Calculated properties

| crystal | space group | case | method | remark | result |
|---|---|---|---|---|---|
| the reaction CH2NH* → CHNH* + H* on Si-terminated CoSi2(111) | - | - | RPBE//rev-vdW-DF2 | not checked against measurements | ΔE_rxn (species adsorbed separately) 0.15 eV |
| Si on the Hf sublattice paired with a missing O atom at the 180° ferroelectric domain wall on (010) in polar orthorhombic (Pca2₁) Hf0.5Zr0.5O2 | - | with the tetragonal pattern reversed and the polar layers in register, which is locally Pbca, cations ordered in planes that alternate along c, charge 0, defect at (0, 0, 0) and (0.25, -0.25, -0.25) of the non-polar parent's cell, 3-fold O site, one defect per 53 Å² of wall | PBEsol on r2SCAN+rVV10 geometries | not checked against measurements; the defect partly reverses its neighbours | trapping energy of the defect at the domain wall, positive if attractive -0.022 eV; absolute energy difference between the two domains 0.050 eV |
| amorphous-phase In2O3 | - | O atom (bonded to 4 In; 3.29 Å from the defect) at an O vacancy holding two H (charge 0; as two H on metals; the missing O was bonded to 4 In; nearest metals In at 2.0 Å, In at 2.1 Å, In at 2.9 Å, In at 3.2 Å and In at 3.6 Å) | HSE06 on r2SCAN geometries | such values missed their lab check; a learned potential made the glass; the structure isn't a minimum in HSE06 | nuclear quadrupole coupling constant C_Q of ¹⁷O 3.04 MHz |
| gaseous Zr(NMe2)2(OH)2 | - | name: bis(dimethylamido)dihydroxozirconium | binary-encounter-Bethe (BEB) theory on Hartree-Fock orbitals with an ωB97M-V threshold | not checked against measurements; Hartree-Fock's electronic state may differ from DFT's | σ_max (total electron-impact ionization) 23.2 Å²; peak position of the electron-impact ionization cross section 80 eV |
| shorted metal-ferroelectric-metal structure of Pca2_1 Hf0.5Zr0.5O2(111) with Ru(0001) as top and bottom electrodes | - | 6 cation planes thick, ordered alloy, hcp Ru strained to fit the film, abrupt single-domain model, polarization counted from cubic fluorite, polarized from bottom to top, with one O vacancy just under cation plane 3 from the bottom (by its place in the cubic fluorite), on a site that is threefold in the bulk, one per 45 Å², neutral cell | r2SCAN+rVV10 | not checked against measurements | defect-to-bottom-electrode electron transfer (Bader, electrode atoms only) 0.40; Bader electron transfer from the defect to the top electrode atoms 0.21 |
| Hf substituting for one Rh atom in the first layer of the Rh(111) surface | - | - | rev-vdW-DF2 | this method missed its lab check on pure metals | ΔE_sub (Hf from Hf(s), Rh to Rh(s)) -2.63 eV; seg. energy (ref. like site at depth 4.3 Å, negative favors this site) -0.21 eV |
| OH-terminated amorphous TiO2 (4.1 OH nm⁻²) | - | reaction O-H* + Ti(NMe2)4 → O-Ti(NMe2)3* + HNMe2 (Ti(NMe2)4 = tetrakis(dimethylamido)titanium), supercell area 1.46 nm², p_gas = 10 Pa | transition-state theory on ωB97M-V//r2SCAN+rVV10 | r2SCAN+rVV10 missed its lab check on sticking probabilities; an upper limit; no saddle was found; one patch of a glass that a learned potential made | log10 of the reaction probability per surface collision at 250 °C 0.0 |
| beta-Ga2O3 | C2/m | Fe_Ga center, octahedral Ga site, charge +2, 3 unpaired electrons | DFT (PBEsol) | - | Fe–O distance to the 2 nearest O neighbors 1.82 Å; separation between iron and its 3rd closest neighbouring oxygen atom 1.85 Å; Fe–O distance (4th nearest O atom) 1.91 Å; distance from Fe to each of its 5th through 6th closest O neighbors 1.95 Å |
| the reaction CH3CH(CH3)NC(CH3)NC(CH2)CH3* → CH3CH(CH3)NC(CH3)NC(CH)CH3* + H* on Co/Si-terminated CoSi(100) | - | - | optB88-vdW//rev-vdW-DF2 | the same calculation in rev-vdW-DF2 missed its lab check | intrinsic activation energy of the surface step, from the adsorbed reactant 1.29 eV |
| dissociation of SiClI* into SiCl* and I* on the Si-terminated TiSi(210) surface (lattice parameters b < c < a) | - | - | rev-vdW-DF2 | this method missed its lab check | intrinsic activation energy of the surface step, from the adsorbed reactant 0.12 eV |
| a free-standing (100) film of 6 cation layers cut from monoclinic (P21/c) Hf0.5Zr0.5O2 | - | Hf and Zr in alternate planes, with 1 × (O replaced by 2 Cl) on each face per 27 Å² cell | r2SCAN+rVV10 | not checked against measurements | surface energy per unit area (mean of both faces, relative to the crystal and free HCl and H2O at 0 K) 1.1 J/m^2; ΔE vs. bulk m-phase (P21/c) and free HCl and H2O at 0 K 321.3 meV per cation; E_sub per substitution of 2 Cl for one O on the pristine slab, using HCl and producing H2O (negative when energetically favoured) -1.607 eV; absolute vacuum-level difference between the two surfaces 0.00 eV; ionisation energy change ΔIE from the bare film (bulk band-edge reference, two-face average) 1.18 eV |
| BSG (Si30B8O72, B:Si = 4:15) | - | one Ar atom, diffusion bottleneck of a single cell, in an Si8B3O11 ring, centered 1.92 Å from the closest atom of the guest-free glass, closest contact d(Ar–O) = 2.67 Å | r2SCAN on r2SCAN+rVV10 geometries | not checked against measurements; the glass is a bond-switching model | activation energy of permeability (peak of the lowest-barrier path across the glass, gas-phase reference) 1.12 eV; Ea for diffusion (highest transition state on the easiest route through the glass vs. the most stable site) 1.16 eV |
| Ge–H bond oxidation in GeH(GeH3)2-H (Ge cluster model) by aqueous HO2⁻ | - | concerted oxidation with 3 additional explicit waters, etchant concentration 1 mol L⁻¹ | ωB97M-V/SMD//B3LYP-D4 | this method missed its lab check | G(reactant complex) − G(separated reactants) at 25 °C 18.3 kJ/mol; ΔG of the product complex vs. separated reactants (25 °C) -331.3 kJ/mol |
| ZnInGaO4 | R3m | Fe on In's site, ordered model, neutral, 5 unpaired electrons | DFT (PBEsol) | - | on-site spring constant k_min of iron in the most compliant direction 6.2 eV/Å²; intermediate principal value of the onsite force-constant tensor Φii of the iron atom 11.5 eV/Å²; largest eigenvalue of the on-site force-constant matrix of Fe 11.5 eV/Å² |
| clean monoclinic HfO2(-111) surface | - | etch step CF3I(g) → CF3 (on 1 Hf and 1 O) + I (on 2 Hf) (CF3I breaking its C-I bond), 1.31 nm² surface cell | transition-state theory on RPBE//r2SCAN+rVV10 | not checked against measurements | log10 of the rate per empty site in s⁻¹ for gas-phase reactant at 1 Torr crossing the barrier at 25 °C -35.2; log10 of the rate per empty site in s⁻¹ for gas-phase reactant at 1 Torr crossing the barrier at 250 °C -19.6; log10 of the rate per empty site in s⁻¹ for gas-phase reactant at 1 Torr crossing the barrier at 600 °C -11.0 |
| missing O atom with H added, near the boundary of amorphous Al2O3 on amorphous InGa3Zn2O8 | - | at a depth of 0.3 Å in amorphous InGa3Zn2O8 from interface 1 | TASK | one site in one model; shallow levels aren't counted; the passivant doesn't stay bonded at the defect; includes a wider rearrangement of the stack; its depth differs with its charge | stable defect charge at EF − EV = 0, with EV that of a-InGa3Zn2O8 3 e; stable charge state with the Fermi level at the conduction band minimum of a-InGa3Zn2O8 1 e |
| SiF_ads + H_ads → HF_ads + Si_ads on silicon-terminated PtSi(011) (lattice constants b < a < c) | - | - | harmonic transition-state theory on RPBE//rev-vdW-DF2 | - | log10 k_fwd (s⁻¹ per site, unit coverages) at 200 °C -7.2; log10 k_fwd (s⁻¹ per site, unit coverages) at 300 °C -3.7; log10 k_fwd (s⁻¹ per site, unit coverages) at 400 °C -1.2; log10 kb (s⁻¹ per site, unit coverages) at 300 °C 10.4 |
| Si2ON2 | Cmc21 | interstitial Al | DFT (r2SCAN) | - | nearest-neighbour Al–O distance, charge state +3 2.03 Å; nearest-neighbour Al–O distance, charge state +2 2.01 Å; nearest-neighbour Al–O distance, charge state +1 2.17 Å; nearest-neighbour Al–O distance, charge state -2 1.74 Å; nearest-neighbour Al–O distance, charge state -3 1.74 Å |
| H-terminated Si(001)-(2×1) slab with both in-plane lattice constants changed by −3.0% | - | neutral Sn atom on Si's site, 2.22 nm² supercell | HSE06-D3(BJ)//r2SCAN+rVV10 | its k-points omit Γ, so the gap may be too wide | calculated gap of the thin slab with its surface states (with Sn in the third atomic layer (between the dimer rows)) 1.54 eV; highest occupied level of the slab (with Sn in the third atomic layer (between the dimer rows), relative to vacuum) -5.09 eV; lowest unoccupied level of the slab (with Sn in the third atomic layer (between the dimer rows), relative to vacuum) -3.55 eV; calculated gap of the thin slab with its surface states (with Sn in the third atomic layer (under a dimer row)) 1.54 eV; highest occupied level of the slab (with Sn in the third atomic layer (under a dimer row), relative to vacuum) -5.12 eV; lowest unoccupied level of the slab (with Sn in the third atomic layer (under a dimer row), relative to vacuum) -3.58 eV |
| H interstitial near the amorphous Al2O3/amorphous InGaZnO4 interface | - | depth of 0.5 Å in amorphous InGaZnO4 from interface 1, 1 O neighbor(s) in charge state +1, 1 Ga and 1 Zn neighbor(s) in charge state -1 | hybrid DFT (HSE06) | one site in one model; one charge is only metastable; this method missed its lab check; includes rebonding | 1D configuration coordinate offset ΔQ, charge states +1/-1 10.7 amu^½ Å |
| 4H-SiC | P63mc | Al on Si's site, on the hexagonal site of Si, net spin 1 μB at charge 0 and 0 μB at charge -1 | HISS | such values missed their lab check | Eem for electron capture at q = 0 (vertical, if radiative) 2.88 eV; E_abs for electron photoemission to the conduction band from q = -1 (vertical) 3.65 eV; vertical valence-band-to-defect transition energy, initial charge 0 0.80 eV |
| In-Ga-O in the amorphous phase (In:Ga at. ratio 1:2) | - | H atom (neighbours Ga at 1.68 Å (which has 4 O), Ga at 1.70 Å (4 O); nearest O at 2.47 and 2.52 Å) at an O vacancy holding one H (charge 0; as H on metal; the missing O was bonded to 1 In and 2 Ga; nearest metals Ga at 1.6 Å, Ga at 1.7 Å, In at 2.9 Å, Ga at 3.1 Å and Ga at 3.2 Å) | DFT (r2SCAN) | not checked against measurements; a learned potential made the glass; this form is never the stable one in HSE06 | ¹H isotropic hyperfine parameter a 9 MHz; principal value of A(¹H) with the smallest magnitude 8.3 MHz; intermediate-magnitude principal value of the ¹H hyperfine tensor 8.4 MHz; strongest principal hyperfine coupling to the hydrogen-1 nucleus 10.4 MHz |
| an O vacancy near the interface of monoclinic HfO2(001) on amorphous SiO2 | - | 2.5 Å into the monoclinic HfO2 from interface 1, total charge +1, reaction: H in the O vacancy → the vacancy + H on a nearby anion | HISS + transition-state theory with a kT/h prefactor | one path at one site in one model; not checked against measurements | log10 kf (kf in s⁻¹, ZPE-corrected) at 125 °C -28.4; log10 kf (kf in s⁻¹, ZPE-corrected) at 400 °C -11.3; log10(k_reverse [s⁻¹]) at 125 °C, incl. ZPE 1.9; log10(k_reverse [s⁻¹]) at 400 °C, incl. ZPE 6.6 |
| amorphous Si3N4 with 4.3 NH2 and 4.3 NH per nm², carrying the product of Mo(CO)6 → Mo(CO)5* + CO | - | H2 adsorbed, 1.16 nm² supercell | ωB97M-V//r2SCAN+rVV10 | not checked against measurements; one patch of a glass that a learned potential made; the slab has a lower form | molecular E_ads, negative for exothermic adsorption -0.12 eV |